Q: What does r2SCAN+rVV10 on rev-vdW-DF2 geometries give for an ordered monolayer of the phosphonic acid C11H25O4P (R-PO(OH)2 → RPO3H* + ½ H2, R = 11-hydroxyundecyl) on (111) face of bare iridium (5.24 molecules per nm², 1 per cell) (remark: not checked against measurements)?
A: The surface work function prior to functionalisation is 5.64 eV.